First-principles data

At the HSE06 hybrid DFT level, the manganese germanide Mn₈Ge (No. 139) (+1.6% (001) biaxial strain) shows a mean atomic volume of 10.8 Å³/atom.

At the DFT-LDA level, GeGaBiSe (No. 156) shows a mean atomic volume of 26.5 Å³/atom.